We ran PBE on RbNaBi2O4 (C2) and found that its mean distance from the Na site to its 6 nearest neighbours is 2.774 Å.